Calculated properties

Crystal	Space group	System	Theory	Remark	Result	measured
GaFe3	Immm, No. 71	-	r2SCAN	-	near-Fermi-level density of states (DOS, window half-width ≈ 0.2 eV) 0.480 states/eV per atom; average electron speed at the Fermi level 4.683 10⁵ m/s; electron spin polarization in an energy window around EF -35.42 %; max. atomic spin moment ms 2.732 Bohr magnetons	GaFe3 (Fm-3m): ordered moment 2.18 μB (for Fe, 298 K, site D)
AgCa2LiBr6	R3, No. 146	+1.5% [1-100] uniaxial strain	sX-LDA	-	computed direct band gap 4.399 eV	-
SnNb5	Cmmm, No. 65	-	MACE-MPA-0 (machine-learned potential)	without LO-TO splitting	maximum zone-center phonon frequency (no LO-TO splitting) 214 cm-1	-
CaLi4P2	R-3m, No. 166	-	r2SCAN	-	hole eff. mass (directional harmonic avg.) 0.448 m₀	-
HgLi2SiSSe3	Cm, No. 8	-	PBEsol	-	total (electronic + ionic) dielectric constant 11.3	-
SnTi	P6/mmm, No. 191	-	PBEsol+SOC	-	magnetization M 0.09 μB/atom	-
Sn2Hf	Cmcm, No. 63	(001) biaxial strain, ε = -0.75%	HSE06	-	computed electronic band gap 0.00 eV	-
Zr2N	Pnnm, No. 58	-	PBEsol	-	near-Fermi-level density of states (DOS, window half-width ≈ 0.4 eV) 0.526 states/eV per atom	-
ordered GaAs0.4Sb0.6	R-3m, No. 166	using the In5As2Sb3 cell parameters	PBEsol	-	near-Fermi-level density of states (DOS, window half-width ≈ 0.2 eV) 0.592 states/eV per atom	-
SnSi5C6	P3m1, No. 156	-	GW (G0W0 from r2SCAN)	-	computed direct band gap 3.481 eV	-
Ta3CN2	Ima2, No. 46	-	r2SCAN	-	ΔEf -1.05 eV per atom	-
CaCs2Cl4	I4/mmm, No. 139	-	HSE06	-	computed electronic band gap 6.37 eV	-
Ag2CuCoBa4N2	I4/mmm, No. 139	-	r2SCAN	doubtful: two programs disagree under PBEsol	c-axis length 7.173 Å	-
Zn4CuGaAs	P4/mmm	-	HSE06	-	near-Fermi-level density of states (DOS, window half-width ≈ 0.2 eV) 0.297 states/eV per atom	-
ordered Sn0.2Ge0.8S0.2Se0.8	R3m, No. 160	-	SG4	doubtful: it relaxed to a cell whose proportions differ from the given one's by over 8%	ΔEf -0.29 eV per atom	-
BiCoZr	F-43m, No. 216	uniaxial [110] strain of +2%, laterally clamped	r2SCAN	-	computed electronic band gap 1.10 eV	-